formula & functional & ΔH$_{rxn}$ at 298 K [kJ mol⁻¹] \\
\hline
the gas-phase reaction WF4 → WF3 + F & r²SCAN-D4//PBE0-D3(BJ) & 524.9 \\